DFT results

crystal, space group, system, functional, remark, result
"Hf0.75Zr0.25O2 + 3.12 at.% Mg (cation basis), orthorhombic Pbca, antipolar, with 1.56% of O sites empty to balance the dopant charge", -, "zero pressure, one Hf23Zr8MgO63 SQS", LDA, not checked against measurements, shortest pseudocubic lattice parameter 4.957 Å; intermediate-length cell edge in the pseudocubic setting 5.020 Å; long-axis lattice parameter of the pseudocubic cell 5.178 Å
"hydrogen interstitial defect in a-In-Al-O, In/Al = 2/1", -, "charge -1, with H bonded to In at 1.78 Å, Al at 2.02 Å, In at 2.23 Å, and 2.26 Å from the nearest O", r2SCAN, a learned potential made the glass; this method's wavenumbers just missed their lab check, wavenumber of the stiffest harmonic H mode 1667 cm^-1; Bader charge of H -0.52 e
wurtzite zinc monoxide, #186, "point defect Pt_Zn, total magnetic moment 1 μB for q = +1 and 0 μB for q = 0", HSE06, the spin is unsure, (+/0) donor level above the valence band 1.83 eV; (+/0) donor level below the conduction band 0.71 eV
monoclinic hafnium(IV) oxide, #14, "Cu_i–Sr_Hf, charge state -1", r2SCAN, -, net atomic charge from Bader analysis for one O atom 3.7 Å from the center of the defect -1.34 e; net atomic charge from Bader analysis for one O atom 3.8 Å from the center of the defect -1.37 e; net atomic charge from Bader analysis for one O atom 4.3 Å from the center of the defect -1.35 e
ordered Hf0.5Zr0.5O2, #7, "V_O–Y_Zr, 1Hf+2Zr-coordinated O site (mean 2.11 Å), net spin polarization 0 μB in the -1 charge state and 1 μB in the -2 charge state, -1 state taken in its metastable configuration", HSE06, "one charge is never the lowest (negative U); the pair isn't bound at some charges; such barriers missed their lab check, and real ones can be far lower", "classical barrier to electron trapping by the defect in charge state -1, from configuration-coordinate curves 0.08 eV"
regular Sn-Al bond with added 2 H near the interface of amorphous Al2O3 on SnO(001), -, "SnO side of interface 1, d = 0.7 Å", r²SCAN+rVV10, one site in one model; shallow levels aren't counted; the passivant doesn't stay bonded at the defect; the defect moves or rebonds away from this site, stable charge state for EF from EV to EC in SnO 2 e
"initially bare bixbyite Y2O3(111), after replacing 6.2 O per nm² by 2 Br each", -, 1.94 nm² cell, r²SCAN+rVV10, "a rebuilt layer, which a real surface needn't reach", "pre-modification mean Bader charge of surface Y that becomes bonded to 3 added Br 2.18 e; ⟨q_Bader⟩ after modification, surface Y coordinated by 3 added Br 2.15 e; mean d(Y–O) of intact back bonds, pre-modification, surface Y receiving 3 added Br 2.247 Å; average length of the unbroken Y–O back bonds after surface modification, for surface Y atoms with 3 added Br attached 2.248 Å"
amorphous In-Ga oxide (In:Ga = 1:1), -, "In atom (bonded to 5 O; 3.51 Å from the defect) at an O vacancy holding one H (charge +1; as H on metal; the missing O was bonded to 3 Ga; nearest metals Ga at 1.7 Å, Ga at 2.0 Å, Ga at 2.3 Å, Ga at 3.3 Å and In at 3.5 Å)", LAK on r²SCAN geometries, "such values missed their lab check, which had only other elements; a learned potential made the glass", ¹¹⁵In C_Q 283 MHz
gas-phase dissociative ionization e⁻ + SePhCl → SePh + Cl⁺ + 2 e⁻, -, -, B2GP-PLYP-D3(BJ)//ωB97X-D3(BJ), not checked against measurements, thermochemical threshold at 0 K 15.37 eV
inward H diffusion at the FM Co(0001) surface, -, "surface → subsurface (0–2.15 Å) step for the most weakly bound of 14.7 H nm⁻² (7/cell), between the most stable sites of each, other adatoms on the surface, no tunneling", BEEF-vdW + harmonic transition-state theory on rescaled rev-vdW-DF2 geometries and vibrations, not checked against measurements; the saddle leads to a state with another adatom moved, decadic logarithm of the 200 °C rate coefficient in s⁻¹ 4.8; decadic logarithm of the 300 °C rate coefficient in s⁻¹ 6.3; decadic logarithm of the 400 °C rate coefficient in s⁻¹ 7.3
amorphous oxide of Ga and Zn in the atomic ratio 1:2, -, "O atom (bonded to 1 Ga and 3 Zn; 3.23 Å from the defect) at an O vacancy with one H 2.8 Å away (charge -1; as H on metal; the missing O was bonded to 3 Ga; the metals nearest to the vacant site are Ga at 1.5 Å, Ga at 1.6 Å, Ga at 2.5 Å, Zn at 3.3 Å and Zn at 3.7 Å)", LAK on r²SCAN geometries, "such values missed their lab check; a learned potential made the glass; metals trap two of the electrons, and in HSE06 such forms are almost never as stable as charge +1", NQCC C_Q for ¹⁷O -1.95 MHz
near-interfacial As DB backed by one Al and two Ga in the Al2O3/GaAs(001) heterostructure (As-terminated substrate), -, "1.0 Å into the GaAs from interface 2, the lower As-terminated (001) face of GaAs against Al2O3, total charge 0, reaction: As-H + H2O → As-OH + H2", RPBE + transition-state theory with a kT/h prefactor, "one path at one site in one model; more than one step, with one saddle converged; not checked against measurements", "common logarithm of the forward rate coefficient in s⁻¹, with zero-point correction, at 125 °C -16.0; common logarithm of the forward rate coefficient in s⁻¹, with zero-point correction, at 400 °C -4.0; log10(k_reverse [s⁻¹]) at 125 °C, incl. ZPE -20.4; log10(k_reverse [s⁻¹]) at 400 °C, incl. ZPE -6.5"
a-HfO2-coated a-InGaZn4O7, -, In atom (bonded to 6 O at 2.12 to 2.25 Å; 4.1 Å from the defect's centre; 4.1 Å into the amorphous InGaZn4O7 from the interface) at a Zn vacancy with added H (charge -1; 1.4 Å into the amorphous InGaZn4O7 from the interface) in a stack, PBEsol ΔSCF on HSE06 geometries, atoms' shifts narrowly missed their lab check; one small model of the interface; includes a wider rearrangement of the stack; the passivant doesn't stay bonded at the defect, "In 3d chemical shift relative to the same atom in the absence of the defect -0.52 eV; In 3d core-level shift in the initial-state approximation, with respect to the same atom in the absence of the defect -0.59 eV; final-state term of ΔEB(In 3d) relative to the same atom in the defect-free model 0.07 eV"
reaction SiBrI3* → SiI3* + Br* on Si-terminated ZrSi2(021) (axes c < a < b), -, -, r²SCAN+rVV10//rev-vdW-DF2, "not checked against measurements; an adsorbed state has a lower form, perhaps behind a barrier", "surface reaction energy ΔE, each adsorbate in its own cell -2.01 eV"
GaSb (F-43m) with 6.25% of the Sb atoms replaced by S (1.1×10²¹ cm⁻³), -, "periodically repeated neutral impurity, at the pure host's r2SCAN+rVV10 lattice constants, SOC not included", TASK on r²SCAN geometries, not checked against measurements, "energy separation of the L valley from the lowest conduction band minimum in the undoped crystal 0.225 eV; dopant-induced change in the L-valley offset from the conduction band edge 0.283 eV; energy above the CBM of the electron valley 0.81 of the way from the zone center to X, without doping 0.683 eV"
amorphous oxide of In and Ga in the atomic ratio 2:1, -, "In atom (bonded to 5 O; to 4 O without the defect; 3.97 Å from the defect) at an O vacancy with one H 4.4 Å away (charge +1; as H on metal; the missing O was bonded to 1 In and 2 Ga; the metals nearest to the vacant site are Ga at 2.1 Å, Ga at 2.5 Å, In at 2.7 Å, In at 3.1 Å and Ga at 3.2 Å)", r2SCAN, "not checked against measurements; a learned potential made the glass; without the cell's charged background, about 0.2 eV higher per unit of positive charge; with the core hole its sign may differ", In 1s BE shift (initial state only) vs. mean In BE of the defect-free film 0.21 eV; initial-state chemical shift of the In 1s XPS binding energy from the same atom's defect-free value 0.13 eV
AlH2Cl(ads) → AlHCl(ads) + H(ads) on Al/Cu-terminated θ-CuAl2(101), -, -, rev-vdW-DF2, -, "stretched Al-H bond length in the TS geometry (bond breaking) 2.33 Å; absolute value of the transition-state imaginary frequency, frozen slab 77 cm^-1; q_ads(TS), net Bader charge -0.46 e; zero-point energy contribution to the forward activation barrier -0.05 eV"
zinc-blende CdS, F-43m, "Pd on Cd's site, with the pure elements as reservoirs", HSE06, a hybrid suits this metal reservoir poorly; not checked against measurements, defect formation energy at mid-gap 2.23 eV; equilibrium charge state for a mid-gap Fermi level 0.00 e; defect formation energy at the valence band maximum (q = +2) 1.46 eV; defect formation energy at the valence band maximum (q = +1) 1.74 eV; defect formation energy at the valence band maximum (q = 0) 2.23 eV; defect formation energy at the valence band maximum (q = -1) 3.77 eV
wurtzite gallium mononitride, -, "Mn_Ga–In_Ga, charge +1, spin 3/2, about C1 symmetry, nucleus: Ga with 4 N at 1.93 to 2.00 Å, 3.15 Å from the atom with the most spin", PBEsol on HSE06 geometries, -, e²qQ/h for ⁶⁹Ga 15.5 MHz; N↑ − N↓ in the atom's Voronoi cell 0.009 electrons
hydroxylated anatase TiO2 (001) facet with 4.7 singly coordinated OH groups per nm², -, "surface O atom (bonded to 2 H and Ti; donating an H bond to O; 0.1 Å above the adsorbate-free surface's top heavy atom) beside reacted SiH2I2 (split into H2ISi (on O) and I (on Ti)), at a coverage of 0.78/nm²", r²SCAN+rVV10, the real surface's full reconstruction is left out; other products may be lower, shortest O-H bond distance 0.97 Å; length of the longest oxygen–hydrogen bond 1.05 Å; bonded O–Ti distance 2.02 Å; H···O hydrogen-bond length (as donor) 1.41 Å
amorphous In-Ga-Zn oxide (In:Ga:Zn = 3:2:1), -, "In atom (bonded to 5 O; 3.12 Å from the defect) at interstitial H (charge +1; as a hydroxyl; nearest metals Zn at 2.4 Å, Ga at 2.5 Å, Zn at 2.5 Å, In at 2.9 Å and In at 3.1 Å)", r2SCAN, "such values missed their lab check, which had only other elements; a learned potential made the glass", ¹¹⁵In C_Q 147 MHz; EFG asymmetry parameter η 0.30
cubic Ir (iridium), #225, "(111) cleavage through a layer of substitutional Be on Ir sites, Be coverage 3.91 atoms nm⁻² or 1 per 4 primitive 1×1 cells, no net cell charge, cleavage through a 2.22 Å interlayer gap", PBEsol on rescaled r²SCAN geometries, not checked against measurements, relaxed cleavage energy (sum over both faces) 5.42 J m⁻²
rock-salt magnesium monoxide, -, "point defect N_O, total magnetic moment 0 μB for q = +3 and 1 μB for q = +2", HISS, it has rearranged away from the named sites; one charge is never the lowest (negative U); this method missed its lab check, (3+/2+) triple donor level above the valence band 0.95 eV; (3+/2+) triple donor level below the conduction band 6.86 eV
a-SiO2 with 4.1 F/nm², -, "ligand transfer F* + SiHCl(CH3)2 → H* + SiFCl(CH3)2, which hands H to a top Si atom (originally bonded to 3 O and 1 F), 1.45 nm² supercell", ωB97M-V//r²SCAN+rVV10, "not checked against measurements; one patch of a glass that a learned potential made; the surface is metastable, as it has a lower form", "reactant adsorption energy before reaction (negative means binding) -0.53 eV; ΔEr from isolated reactants to desorbed products -0.03 eV; final-state energy before desorption, relative to the separated reactants -0.49 eV; E_des(product) 0.46 eV"